r2SCAN+U and HSE06 run on BaFe2(P2O7)2 in No. 2 finished: static dielectric constant = 8
r2SCAN and r2SCAN+rVV10 run on Sr2HfS4 in No. 55 finished: static dielectric constant = 40
r²SCAN run on HfSi2O6 in No. 15 finished: static dielectric constant = 7
r2SCAN and HSE06 run on KGd(CO3)F2 in No. 70 finished: static dielectric constant = 8
r2SCAN and r2SCAN+rVV10 run on Cs2TlCl5 in No. 62 (remark: has imaginary modes) finished: static dielectric constant = 9
r²SCAN run on ordered Ge0.5Si0.5O2 in No. 82 finished: static dielectric constant = 4
r²SCAN run on YBi3O6 in No. 148 finished: static dielectric constant = 36
r²SCAN run on alpha-cadmium chromate finished: static dielectric constant = 8
r2SCAN and r2SCAN+rVV10 run on K2P3 in No. 69 finished: static dielectric constant = 7
r²SCAN run on beta-magnesium pyrophosphate in No. 12 finished: static dielectric constant = 8; vs observed: Mg2P2O7 (α, P21/c): static permittivity 6.1 (ceramic, at microwave frequency)
r²SCAN run on rhombohedral perovskite lanthanum aluminate finished: static dielectric constant = 27; vs observed: static permittivity 23 (perovskite)
r2SCAN and r2SCAN+rVV10 run on HfP2O6F2 in No. 164 finished: static dielectric constant = 7